Calculated properties

Task: estimate the r²SCAN ΔSCF result for an O atom (of a hydroxyl; neighbours Zn at 1.85 Å (which has 4 O), Zn at 1.95 Å (3 O); H at 0.988 Å; 0.99 Å from the defect) at interstitial H (charge -1; as a hydroxyl; nearest metals Zn at 2.3 Å, Ga at 2.4 Å, Ga at 2.5 Å, Zn at 2.6 Å and Ga at 3.3 Å) in Ga-Zn-O in the amorphous phase (Ga:Zn at. ratio 2:1) (remark: a learned potential made the glass; it may ionize in a larger cell; metals trap two of the electrons; without the cell's charged background, about 0.2 eV higher per unit of positive charge).
Answer: core-electron binding energy shift ΔCEBE of O 1s from the O mean in the defect-free film -0.10 eV

Q: What does G0W0@ωB97X-D3(BJ)//ωB97X-D3(BJ) give for gaseous Se(SiMe3) (name: (trimethylsilyl)selenium) (remark: not checked against measurements)?
A: The EB of occupied level 1 (numbered from the HOMO, degenerate levels grouped) is 8.7 eV, the EB of occupied level 2 (numbered from the HOMO, degenerate levels grouped) is 9.1 eV, the EB of occupied level 3 (numbered from the HOMO, degenerate levels grouped) is 10.1 eV, the EB of occupied level 4 (numbered from the HOMO, degenerate levels grouped) is 10.4 eV, the EB of occupied level 5 (numbered from the HOMO, degenerate levels grouped) is 10.7 eV and the EB of occupied level 6 (numbered from the HOMO, degenerate levels grouped) is 11.4 eV.

Q: What does RPBE//rev-vdW-DF2 give for the surface reaction SiH4_ads → SiH3_ads + H_ads on Mo(321) with 10.8 × 10¹⁴ cm⁻² of preadsorbed F (surface cell area 1.11 nm²) (remark: the saddle has no imaginary mode on a rigid slab; the layer rearranges into a higher form than its reference, and a lower one may exist; the clean surface's value is doubtful)?
A: The ΔEa,app (covered − clean), with gas-phase reference states is 1.83 eV.

Q: What does rev-vdW-DF2 give for the reaction CFO* → CF* + O* on Ir(100) (remark: not checked against measurements)?
A: The energy change of the surface reaction, each species adsorbed on its own is -0.04 eV.

Task: estimate the HSE06 hybrid DFT result for manganese in an interstitial position in α-AlF3 (R-3c, No. 167) (each chemical potential set to the energy per atom of the pure element) (remark: a lower state may be missing; a hybrid suits this metal reservoir poorly; not checked against measurements).
Answer: defect formation energy E^f for a mid-gap Fermi level 0.16 eV, stable charge state q at midgap EF 2 e, E_f(q = +2, EF = E_VBM) -10.39 eV and E_f(q = +1, EF = E_VBM) -2.60 eV

Q: What does r²SCAN+rVV10 give for a free-standing (112) film of 8 cation layers cut from tetragonal (P42/nmc) HfO2 (indexed on a 3.6 × 3.6 × 5.2 Å cell, with 1 HCl taken up on each face per 36 Å² cell) (remark: not checked against measurements; it may have no barrier to the lower form; only metastable)?
A: The tensile (+) or compressive (−) surface stress along the cell's 5.04 Å axis is -2.12 N/m and the magnitude of the surface shear stress along the 5.04 Å cell edge is 1.07 N/m.

Q: What does r2SCAN meta-GGA give for an O atom (bonded to 2 In, 1 Ga and 1 Zn; 2.55 Å from the defect) at an O vacancy holding one H (charge -1; as H on metal; the missing O was bonded to 1 In and 2 Ga; nearest metals Ga at 1.6 Å, In at 1.7 Å, Ga at 2.1 Å, In at 3.5 Å and In at 3.6 Å) in In-Ga-Zn oxide (amorphous, 4:1:1 metal atomic ratio) (remark: such values missed their lab check; a learned potential made the glass; it may ionize in a larger cell; metals trap two of the electrons, and in HSE06 such forms are almost never as stable as charge +1)?
A: The C_Q (e²qQ/h) of ¹⁷O is 1.85 MHz and the EFG asymmetry parameter η is 0.32.

Task: estimate the harmonic transition-state theory on RPBE//rev-vdW-DF2 result for SiH3N(CH3)2* → N(CH3)2* + SiH3* over CoSi(100) terminated by Co and Si, iPr-amd precoverage 1.3 nm⁻² (1.56 nm² cell, iPr-amd: N,N'-diisopropylacetamidinate) (remark: the program warned about an electronic state; only an estimate, as no saddle converged; may be too fast, as any rise to the separated fragments isn't counted).
Answer: log10 of the reactive sticking coefficient at 300 °C, neglecting site blocking by the layer -20.7